Calculated properties

* Ca<sub>2</sub>AsVO<sub>6</sub> in #87, keeping the Ca<sub>2</sub>SbVO<sub>6</sub> lattice: DFT (PBE) electronic density of states near the Fermi level (within about 0.2 eV) 0.482 states/eV per atom, spin polarisation in the vicinity of the Fermi level 82.36 %, highest spin moment of any atom 1.637 μ_B